AgGaTe2 [I-42d], Ta substituting for Ag, 1 in 8 | r²SCAN | ΔE_sub 3.0 eV
6R-TaSe2 [R3m], Cd substituting for Ta (site 1 of 2), 1 in 8 | rVV10 (remark: doubtful: the cell isn't fully relaxed) | ΔE_sub 2.2 eV
tetragonal Ba3SiO5 [#140], Ni_Si, 1/4 substitution | r2SCAN+rVV10 | ΔE_sub 8.4 eV
triclinic Sc5Ir3 [#2], Ti_Sc (site 2 of 3), 1/20 substitution | MS-B86bl (remark: doubtful: it includes the strain energy of another functional's geometry) | ΔE_sub 0.5 eV
rhombohedral SrSnO3 [#167], Sb_Sn, 1/8 substitution | HSE06 (remark: doubtful: it includes the strain energy of another functional's geometry) | ΔE_sub 1.7 eV
monoclinic Y3Sc2In3N8 [#8], Mg_Sc (site 2 of 2), 1/4 substitution | r²SCAN | ΔE_sub 3.8 eV
monoclinic La2PdAl2 [#12], Ni_Al (4-fold site), 1/12 substitution | PBEsol | ΔE_sub 0.7 eV
cubic Ta2CrFe [#225], Cu_Fe, 1/8 substitution | LDA (remark: doubtful: it includes the strain energy of another functional's geometry) | ΔE_sub 1.2 eV
tetragonal Pt2CuAl [#123], Ag_Cu, 1/8 substitution | optB88-vdW (remark: doubtful: it includes the strain energy of another functional's geometry) | ΔE_sub 0.8 eV
1T-ZrTe2 [#164], Pt_Zr, 1/9 substitution | rVV10 | ΔE_sub 2.5 eV
tetragonal ordered Mg0.5Zn0.5S [#115], Ga_Mg, 1/8 substitution | r2SCAN+D3(BJ)-ATM | ΔE_sub 3.2 eV
HfIr5Al4 [P4/mmm], Ru substituting for Ir (13-fold site), 1 in 20 | r2SCAN+D3(BJ)-ATM (remark: doubtful: it includes the strain energy of another functional's geometry) | ΔE_sub 0.7 eV
AsO2, Se_O (site 1 of 3) in a sheet, 1/16 substitution | HSE06 (remark: doubtful: it includes the strain energy of another functional's geometry) | ΔE_sub 1.8 eV
hexagonal Mg3BN3, Pt_B, 1/6 substitution | r²SCAN | ΔE_sub 4.8 eV
rhombohedral Y2Rh3Cu [#166], Ni_Cu, 1/4 substitution | MACE-MPA-0 (machine-learned potential) | ΔE_sub -0.3 eV
orthorhombic Ga3Al4P7 [#44], In_Al (site 1 of 2), 1/8 substitution | MACE-MPA-0+D3(BJ) (machine-learned potential) | ΔE_sub 1.0 eV
monoclinic Cu2CdGeSe4 [#7], Li_Cd, 1/4 substitution | r2SCAN+rVV10 (remark: doubtful: it includes the strain energy of another functional's geometry) | ΔE_sub -0.9 eV
rhombohedral ordered ScSe0.2S0.8 [#166], Te_Se, 1/4 substitution | LDA (remark: doubtful: it includes the strain energy of another functional's geometry) | ΔE_sub 1.3 eV
Cu3Au-type PtNi3, Ga_Pt, 1/8 substitution | r²SCAN | ΔE_sub -0.6 eV
CdI2-type HfSe2, S_Se, 1/18 substitution | rVV10 | ΔE_sub -0.6 eV
monoclinic YRh2Pt [#12], Al_Pt (site 1 of 2), 1/9 substitution | r²SCAN | ΔE_sub -0.1 eV
hexagonal LaRh6Si3Sb [#187], Ge_Si, 1/9 substitution | r2SCAN-L (remark: doubtful: it includes the strain energy of another functional's geometry) | ΔE_sub 0.4 eV
SrMg6Ge2 [P4/mmm], Si substituting for Ge, 1 in 8 | PBEsol | ΔE_sub 0.3 eV
isoferroplatinum (FePt3), As_Pt, 1/24 substitution | PBEsol (remark: not the ground state) | ΔE_sub 0.6 eV
rhombohedral HgCdSTe [#160], P_S, 1/7 substitution | r²SCAN | ΔE_sub 1.3 eV
orthorhombic MnAlF5 [#63], Ga_Al, 1/6 substitution | optPBE-vdW (remark: doubtful: it includes the strain energy of another functional's geometry) | ΔE_sub 4.2 eV
monoclinic Pt7Ag5 [#10], Au_Ag (next to 5 Ag and 7 Pt), 1/10 substitution | r2SCAN+D3(BJ) | ΔE_sub -0.1 eV
orthorhombic AuGa [#62], Pt_Au, 1/16 substitution | SOGGA11 (remark: doubtful: it includes the strain energy of another functional's geometry) | ΔE_sub -1.0 eV
monoclinic YAu4 [#12], Cd_Au, 1/24 substitution | r2SCAN+SOC (remark: doubtful: it includes the strain energy of another functional's geometry) | ΔE_sub 0.1 eV
NiAs-type AlAs [P63/mmc], Ta substituting for Al, 1 in 18 | PET-OMat-S (machine-learned potential) | ΔE_sub 0.0 eV
MgCd7Te8 [Cm], Cl substituting for Te (site 3 of 8), 1 in 24 | r²SCAN | ΔE_sub 0.5 eV
NaCl-type GaTe, Zn_Ga, 1/27 substitution | vdW-DF3-opt2 (remark: doubtful) | ΔE_sub -0.1 eV